The complex formed by a vacancy on the C sublattice and Si-site vanadium in 4H-silicon carbide (on the hexagonal site of C and the hexagonal site of Si, net spin 1 μB at charge +2 and 2 μB at charge +1, in a metastable form at charge +2) was studied in r2SCAN (remark: one charge would lose its carrier to a band; such values missed their lab check), where its 0 K emission peak width (FWHM) for capture of a CBM electron by the +2 charge state equals 0.35 eV.
Al-site Mo (Mo_Al) in alpha-alumina [R-3c] (net spin 1 μB at charge -2 and 0 μB at charge -3) was studied in HSE06 (remark: such values missed their lab check), where its PL FWHM (0 K, hole capture, initial charge -3) equals 0.71 eV.
The complex formed by interstitial O and a vacancy on the Si sublattice (O_i–V_Si) in zinc-blende Si0.5Ge0.5 (an ordered alloy, net spin 0 μB at charge 0 and 1 μB at charge -1) was studied in HSE06 (remark: the same atoms are lower as another defect; such values missed their lab check), where its 0 K emission peak width (FWHM) for capture of a CBM electron by the 0 charge state equals 0.10 eV and its PL FWHM (0 K, hole capture, initial charge -1) equals 0.09 eV.
The complex formed by substitutional Sb and substitutional S (Sb_Si–S_Si) in diamond cubic silicon (net spin 0 μB at charge +1 and 1 μB at charge 0) was studied in DD-r²SCAN (remark: it has rearranged away from the named sites; such values missed their lab check), where its 0 K emission peak width (FWHM) for capture of a CBM electron by the +1 charge state equals 0.07 eV and its PL FWHM (0 K, hole capture, initial charge 0) equals 0.08 eV.